formula & space group & case & theory & remark & result \\
\hline
Ca$_{3}$LaNi$_{8}$ & R3m & - & r2SCAN meta-GGA & - & mean density of states in a window of roughly ±0.4 eV centred on E$_{F}$ 0.748 states/eV per atom \\
Ni3Ti-type ZrPt$_{3}$ & - & - & DFT-LDA & - & mean density of states in a window of roughly ±0.4 eV centred on E$_{F}$ 0.210 states/eV per atom \\
ordered Hf$_{1.5}$Ti$_{0.5}$CrSi$_{2}$ & Amm2 & - & optB86b-vdW & - & mean density of states in a window of roughly ±0.4 eV centred on E$_{F}$ 0.561 states/eV per atom \\
NbWSe$_{2}$Te$_{2}$ & Cm & Bi incorporated on the Se sublattice (site 1 of 4), 12.5% Bi substitution & rVV10 & doubtful: the cells may differ in a second way, such as a distortion that only some of them made, so their differences needn't come from the stated change & mean density of states in a window of roughly ±0.4 eV centred on E$_{F}$ 0.589 states/eV per atom \\
MgAg$_{5}$Zn$_{2}$ & I4/mcm & neutral Ag-on-Mg antisite defect, cell size N$_{atoms}$ = 32 & DFT (PBEsol) & - & mean density of states in a window of roughly ±0.4 eV centred on E$_{F}$ 0.266 states/eV per atom \\
Sc3TiCo16Au4 & P-43m & - & DFT (PBEsol) & - & mean density of states in a window of roughly ±0.4 eV centred on E$_{F}$ 1.235 states/eV per atom; spin polarization ratio near the Fermi energy -67.76 %; maximum local spin moment 1.492 μB; ΔH$_{mix}$ relative to TiCo$_{4}$Au (F-43m) and ScCo$_{4}$Au (F-43m) 0.924 meV atom⁻¹ \\
Sr$_{2}$Pt$_{4}$PdGa$_{3}$ & P-4m2 & Cd incorporated on the Ga sublattice (8-fold site), 1 in every 12 substituted & DFT-LDA & - & mean density of states in a window of roughly ±0.4 eV centred on E$_{F}$ 0.426 states/eV per atom \\
La3AlO & Pm-3m & neutral H interstitial, 40-atom cell & HSE06 hybrid DFT & - & mean density of states in a window of roughly ±0.4 eV centred on E$_{F}$ 0.495 states/eV per atom \\
Ti3NbGe8 & C222 & Hf substituting for Nb, 1 in 4 & r2SCAN meta-GGA & - & mean density of states in a window of roughly ±0.4 eV centred on E$_{F}$ 0.304 states/eV per atom \\
IrRh$_{5}$Pt$_{4}$ & P4/mmm & Au incorporated on the Rh sublattice (site 1 of 3), 10% Au substitution & BEEF-vdW & - & mean density of states in a window of roughly ±0.4 eV centred on E$_{F}$ 1.590 states/eV per atom \\
Ca$_{2}$AgAl$_{7}$ & P4mm & neutral Ag-site vacancy, cell size N$_{atoms}$ = 40 & r2SCAN+SOC & - & mean density of states in a window of roughly ±0.4 eV centred on E$_{F}$ 0.253 states/eV per atom \\
La$_{2}$PdCuGe$_{2}$ & P-6m2 & Si incorporated on the Ge sublattice (next to 3 Pd), 5.56% Si substitution & r2SCAN meta-GGA & doubtful & mean density of states in a window of roughly ±0.4 eV centred on E$_{F}$ 0.551 states/eV per atom \\